DFT results

LAK on r2SCAN geometries gives GaAs (F-43m) with Hf on 3.12% of the Ga sites (6.9×10²⁰ cm⁻³) (periodic array of neutral dopants, at the undoped r2SCAN lattice, no spin-orbit coupling) (remark: not checked against measurements) a mean energy of the second-lowest majority-spin Hf d level in the conduction band (above the valence band edge) of 2.35 eV, a bottom of the second-lowest majority-spin Hf d level in the conduction band (above the valence band edge) of 2.03 eV, a top of the second-lowest majority-spin Hf d level in the conduction band (above the valence band edge) of 2.50 eV, a filling of the second-lowest majority-spin Hf d level in the conduction band of 0.0 % and a share on Hf of the second-lowest majority-spin Hf d level in the conduction band of 30 %.